Within PET-OMAD-S (machine-learned potential), the (100) facet of tetragonal HfPt2 [I4/mmm] (8.6 Å thin film) is found to have a surface energy γ of 2.3 J/m^2.
Within DFT (PBEsol), the (010) facet of β-silver gallate (14.2 Å thin film) is found to have a surface energy γ of 1.1 J/m^2.
The (100) facet of orthorhombic Fe2Co5Ge [Pbam] (12.2 Å thin film) was studied in hybrid DFT (HSE06) (remark: doubtful: it includes the strain energy of another functional's geometry), where its surface energy γ equals 1.9 J/m^2.
Within AM05, the (100) surface of LuAgTe2 [P-421m] (10.3 Å film) (remark: doubtful: it includes the strain energy of another functional's geometry) is found to have a surface energy γ of 0.5 J/m^2.
Within DFT (r2SCAN), the (110) facet of orthorhombic Ag3Cu7 [Pmmm] (8.1 Å thin film) (remark: doubtful: the cells may differ in a second way, such as a distortion that only some of them made, so their differences needn't come from the stated change) is found to have a surface energy γ of 1.3 J/m^2.
The (010) surface of Pd8Zn3P2 [Cmmm] (12.7 Å film) was studied in DFT (PBEsol), where its surface energy γ equals 1.5 J/m^2.
The (100) surface of TaCoNi2 [I-4m2] (9.1 Å film) was studied in DFT (PBEsol), where its surface energy γ equals 3.1 J/m^2.
Within hybrid DFT (HSE06), the (110) facet of cubic SrCaSn [F-43m] (8.2 Å thin film) is found to have a surface energy γ of 0.6 J/m^2.
The (001) facet of orthorhombic Ta5NbMo6 [Immm] (20.3 Å thin film) was studied in hybrid DFT (HSE06) (remark: doubtful: it includes the strain energy of another functional's geometry), where its surface energy γ equals 3.0 J/m^2.
Within DFT-LDA, the (10-11) facet of trigonal CaZn2Sb2 [P-3m1] (10.2 Å thin film) (remark: doubtful: it includes the strain energy of another functional's geometry) is found to have a surface energy γ of 0.4 J/m^2.
Within rev-vdW-DF2, the (100) facet of orthorhombic Rh5Ge2Si [Pbam] (5.4 Å thin film) (remark: doubtful: it includes the strain energy of another functional's geometry) is found to have a surface energy γ of 1.8 J/m^2.
Within DFT (r2SCAN), the (11-20) facet of rhombohedral VB3 [R-3m] (7.3 Å thin film) is found to have a surface energy γ of 3.3 J/m^2.
Within DFT (PBEsol), the (001) surface of CoNi2Se4 [C2/m] (15.9 Å film) is found to have a surface energy γ of 1.1 J/m^2.
The (010) surface of CoNiAs [Pnma] (3.5 Å film) was studied in r2SCAN+rVV10, where its surface energy γ equals 1.6 J/m^2.
Within vdW-DF-C09, the (10-10) facet of hexagonal La3CoAl3Sn2 [P-62m] (12.8 Å thin film) (remark: doubtful: it includes the strain energy of another functional's geometry) is found to have a surface energy γ of 1.1 J/m^2.
The (100) facet of monoclinic CaTi2WO8 [C2/m] (3.5 Å thin film) was studied in DFT (r2SCAN), where its surface energy γ equals 1.6 J/m^2.
The (001) facet of orthorhombic CuPtSb [Cmce] (12.9 Å thin film) was studied in DFT (PBEsol), where its surface energy γ equals 1.5 J/m^2.
The (100) facet of orthorhombic CuHgSI [Pna21] (10.6 Å thin film) was studied in DFT (PBEsol), where its surface energy γ equals 0.2 J/m^2.
The (010) facet of orthorhombic Na5InO4 [Pmmn] (11.4 Å thin film) was studied in HISS (remark: doubtful: it includes the strain energy of another functional's geometry), where its surface energy γ equals 0.8 J/m^2.
Within r2SCAN+D4, the (010) surface of BeHg4Te5 [Cm] (8.9 Å film) (remark: doubtful: it includes the strain energy of another functional's geometry) is found to have a surface energy γ of 0.2 J/m^2.
The (100) facet of orthorhombic Pd3Se [Cmcm] (3.8 Å thin film) was studied in optB88-vdW (remark: doubtful: it includes the strain energy of another functional's geometry), where its surface energy γ equals 1.4 J/m^2.
Within PET-OMat-S (machine-learned potential), the (10-10) surface of MnCoGe [P63/mmc] (7.0 Å film) is found to have a surface energy γ of 1.8 J/m^2.
The (010) facet of orthorhombic TiMnSb [Pnma] (7.6 Å thin film) was studied in DFT (r2SCAN) (remark: doubtful), where its surface energy γ equals 1.2 J/m^2.
The (11-20) facet of rhombohedral InAlPSb [R3m] (6.3 Å thin film) was studied in HSEsol+SOC (remark: doubtful: it includes the strain energy of another functional's geometry), where its surface energy γ equals 0.5 J/m^2.
Within DFT (r2SCAN), the (110) facet of tetragonal MnPd4 [I4/m] (12.9 Å thin film) (remark: not the ground state) is found to have a surface energy γ of 1.9 J/m^2.
Within r2SCAN+SOC, the (001) facet of orthorhombic La2Au [Pnma] (4.7 Å thin film) (remark: doubtful: it includes the strain energy of another functional's geometry) is found to have a surface energy γ of 0.7 J/m^2.
Within HSE12, the (110) facet of tetragonal Fe5Pt2Pd2Ni [P4mm] (3.7 Å thin film) (remark: doubtful: it includes the strain energy of another functional's geometry) is found to have a surface energy γ of 1.7 J/m^2.
Within DFT-LDA, the (111) facet of cubic Y3Al [Pm-3m] (10.9 Å thin film) (remark: doubtful: it includes the strain energy of another functional's geometry) is found to have a surface energy γ of 1.2 J/m^2.
The (100) surface of Sr2IrCuO6 [I4/m] (5.3 Å film) was studied in SevenNet-0 (machine-learned potential) (remark: not the ground state), where its surface energy γ equals 0.6 J/m^2.
The (010) facet of orthorhombic thallous triiodide (TlI3) [Pnma] (15.5 Å thin film) was studied in DFT (PBEsol), where its surface energy γ equals 0.1 J/m^2.
The (101) surface of Nb4AlB [P4/mcc] (5.8 Å film) was studied in vdW-DF2 (remark: doubtful: it includes the strain energy of another functional's geometry), where its surface energy γ equals 2.1 J/m^2.
Within r2SCAN+SOC, the (100) facet of orthorhombic SrLa5In6 [Immm] (8.3 Å thin film) (remark: doubtful: it includes the strain energy of another functional's geometry) is found to have a surface energy γ of 0.8 J/m^2.